Calculated properties

We ran PBEsol+D3(BJ) on wurtzite cadmium selenide ((11-20) biaxial strain, ε_∥ = -1.5%, ε_⊥ = 0) and found that its E_strain is 5.226 meV per atom and its average in-plane stress (σ_xx + σ_yy)/2 (tensile > 0) is -1.969 GPa.
We ran r2SCAN+SOC on Na3RbCs2As2 in R-3m, no. 166 and found that its volume per atom is 40.2 Å³/atom.
When SnIrSr in P4/nmm, no. 129 is calculated with SevenNet-l3i5 (machine-learned potential) (remark: without LO-TO splitting), the top zone-centre optical mode is 172 cm^-1.
We ran DFT (PBEsol) on calcium nitride bromide (Ca2NBr) in R3m, no. 160 and found that its G_H is 33.75 GPa, its Hill Young's modulus E_H is 84.99 GPa, its C11 is 122.5 GPa, its C12 is 38.83 GPa and its C13 is 22.48 GPa.
When Zn5HgS3Te3 in P3m1, no. 156 is calculated with vdW-DF3-opt1, the volume per atom is 24.6 Å³/atom.
When ordered Al0.75Ga0.25O in P1, no. 1 is calculated with DFT (r2SCAN), the a-axis lattice constant is 5.004 Å, the b is 5.006 Å, the c-axis length is 5.650 Å, the theoretical density is 3.013 g cm⁻³, the mean NN distance is 1.805 Å and the shortest Ga–neighbor distance in the first coordination shell is 1.933 Å.
We ran DFT (PBEsol) on ordered Ge0.125Si0.875C in P-4m2, no. 115 and found that its heat of formation is -0.19 eV atom⁻¹.
We ran DFT (LDA) on AgY2Li in P4/mmm, no. 123 and found that its heat of formation is -0.13 eV atom⁻¹.